DFT results

When an O atom (in C2CoNO3; bonded to N; accepting an H bond from O) of the adsorbed product of the step Co(CO)3(NO) → Co(CO)2(NO)* + CO on (101)-oriented α-cristobalite SiO2 with a single-silanol surface concentration of 4.9 × 10¹⁴ cm⁻² (areal coverage of 0.61 per square nanometer) is calculated with r²SCAN on r²SCAN+rVV10 geometries (remark: the product may have lower forms), the O Bader charge (ground state) is -0.55 e, the Q_Bader of O (final state, incl. core-hole charge) is -0.42 e and the gain in QTAIM electron population of the adsorbate due to the core hole (exaggerates the charge transfer) is 0.13.

When a single Cu adatom on Ge(100)-(2×1), with one H on each dimer atom is calculated with r²SCAN+rVV10 (remark: the adatom is metastable, as it's lower once it enters or rearranges the surface), the minimum adatom–Ge distance in the ground-state adsorption geometry is 2.31 Å, the height above the topmost atom of the clean surface at the most stable adsorption site is -0.12 Å, the Bader charge in the ground-state adsorption site is 0.02 e and the size of the adatom's Hirshfeld spin moment at its lowest-energy binding site is 0.30 Bohr magnetons.

We ran DFT (r2SCAN) on the N–Y complex (N_O–Y_Hf) in HZO [Pc] (polar orthorhombic phase, Hf and Zr in alternate (001) planes, charge +2, on the O site with 2 Zr at 2.04 to 2.16 Å and 1 Hf at 2.13 Å, atom: N with 2 O at 1.46 to 1.48 Å and 2 Zr at 2.12 to 2.28 Å, part of the defect) and found that its net Bader charge on N in the ground state is -0.27 e.

When a Si atom (bonded to 3 H and Si, and to O and Hf of the surface) of intact adsorbed Si2H6 on pristine (001) facet of m-HfO2 (areal coverage of 0.95 per square nanometer) is calculated with r²SCAN ΔSCF on r²SCAN+rVV10 geometries (remark: its lab check passed, but had no case like this; the surface is metastable, as it has a lower form; at best metastable, as a reacted form is lower; a bond of the surface opens), the Si 2p3/2 core-level binding energy (CLBE, from the surface's pre-adsorption vacuum level, aligned to one measured peak) is 106.91 eV.

When an O atom (neighbours Ga at 1.80 Å (which has 4 O), Ga at 1.85 Å (4 O), Zn at 2.00 Å (4 O); 3.36 Å from the defect) at an O vacancy (charge +2; the missing O was bonded to 2 Ga and 1 Zn; nearest metals Zn at 2.6 Å, Ga at 2.9 Å, Ga at 3.0 Å, Ga at 3.1 Å and Ga at 3.2 Å) in amorphous Ga-Zn-O with Ga:Zn = 2:1 (1 eV line broadening, absolute energy scale set by the measured peak of ZnO) is calculated with LAK with a full core hole on r²SCAN geometries (remark: such values missed their lab check; a learned potential made the glass), the X-ray absorption onset E_onset at the O K edge (0.25 Mb criterion) is 532.50 eV, the spectral centroid Ec of the oxygen K-edge absorption in the range 528 to 548 eV is 538.89 eV, the photon energy of the 1st of 2 absorption maxima at the oxygen K edge is 535.5 eV and the energy of the 2nd of 2 peaks in the O K-edge XANES is 539.2 eV.

When the decomposition of surface-bound RuOF4 to surface-bound RuOF3 and F on Ru(0001) already carrying 11.8 F adatoms per nm² (surface cell area 1.02 nm²) is calculated with harmonic transition-state theory on r²SCAN+rVV10//rev-vdW-DF2 (remark: the same calculation in rev-vdW-DF2 missed its lab check on clean surfaces' barriers; may be too fast, as any rise to the separated fragments isn't counted), the lg(k_fwd/s⁻¹) at 200 °C is 6.2, the lg(k_fwd/s⁻¹) at 300 °C is 6.8, the lg(k_fwd/s⁻¹) at 400 °C is 7.3 and the base-10 logarithm of the reaction probability per incident gas molecule at 300 °C, if not blocked by the layer is -6.3.

When Al-terminated NiAl(100) with an adlayer of NH2 (surface cell area 1.0 nm²) is calculated with RPBE//rev-vdW-DF2 (remark: not checked against measurements; the surface itself rearranges; at best metastable in rev-vdW-DF2), the integral formation energy per adsorbate at 13.1 nm⁻², NH3(g)/H2(g) references is -0.34 eV.

We ran DFT (r2SCAN) on an O atom (bonded to 2 In and 1 Ga; 2.76 Å from the defect) at an O vacancy holding one H (charge -1; as H on metal; the missing O was bonded to 1 In and 2 Ga; nearest metals In at 1.5 Å, Ga at 2.1 Å, Ga at 2.1 Å, In at 3.2 Å and Ga at 3.4 Å) in amorphous In-Ga-O with In:Ga = 2:1 (remark: such values missed their lab check; a learned potential made the glass; the structure isn't a minimum in HSE06; it may ionize in a larger cell; metals trap two of the electrons, and in HSE06 such forms are almost never as stable as charge +1) and found that its ¹⁷O NMR quadrupolar coupling parameter C_Q is 5.21 MHz and its EFG asymmetry parameter η is 0.32.

When an O atom (bonded to 2 In and 1 Zn; 2.97 Å from the defect) at an O vacancy (charge 0; the missing O was bonded to 1 In, 1 Ga and 2 Zn; nearest metals Ga at 1.5 Å, Zn at 1.7 Å, Zn at 2.1 Å, In at 2.4 Å and Zn at 3.4 Å) in amorphous In-Ga-Zn oxide (In:Ga:Zn = 4:2:3) is calculated with LAK on r²SCAN geometries (remark: such values missed their lab check; a learned potential made the glass), the ¹⁷O NMR quadrupolar coupling parameter C_Q is 4.90 MHz.

We ran harmonic transition-state theory on r²SCAN+rVV10//rev-vdW-DF2 on acac ligand fragmentation (acac* → CH3C(O)CHC(CH2)O* + H*) on Ir(100) (acac: acetylacetonate) (remark: the same calculation in rev-vdW-DF2 missed its lab check on barriers) and found that its lg(k_fwd/s⁻¹) at 200 °C is 9.3, its lg(k_fwd/s⁻¹) at 300 °C is 9.8, its lg(k_fwd/s⁻¹) at 400 °C is 10.2 and its log10 of the reverse reaction rate per site in s⁻¹ at unit coverages and 300 °C is 3.0.

When the reaction CH3* + H* → CH4(g) (recombinative desorption) at two top atoms that face each other across a trough (In-CH3 and As-H) on InAs (110) surface, otherwise clean (1.57 nm² surface cell) is calculated with r²SCAN+rVV10, the zero-point correction to the activation barrier is -0.05 eV and the zero-point vibrational energy (ZPVE) correction to the reaction energy for forming the separated products is 0.06 eV.

When β-Ga2O3 (C2/m) with Bi on 1.67% of the Ga sites (6.3×10²⁰ cm⁻³) (periodic array of neutral dopants, site beside 6 O, at the undoped r2SCAN lattice, no spin-orbit coupling) is calculated with LAK on r²SCAN geometries (remark: not checked against measurements), the scattering potential of the dopant for conduction electrons (product of cell volume and r.m.s. matrix element, wave vector change 0.56 Å⁻¹, 0.92 eV from the band edge) is 110 eV Å³.